Calculated properties

According to HSE06-D3(BJ)//r²SCAN+rVV10 with a ωB97M-V cluster correction, the reaction O-H* + Ti(C5Me5)(OMe)3 → O-Ti(C5Me5)(OMe)2* + MeOH (first ligand exchange) on (101)-oriented alpha-cristobalite SiO2 with a silanol number of 4.9 OH/nm2 (all single silanols) (1.63 nm² supercell) (remark: r2SCAN+rVV10 missed its lab check on barriers) has an Ea (from the adsorbed state) of 0.40 eV, an ETS relative to the separated reactants of -0.92 eV, an Ea,rev (from adsorbed products) of 0.79 eV and an overall kinetic barrier (largest E_later − E_earlier over all pairs of states, counting desorption) of 0.50 eV.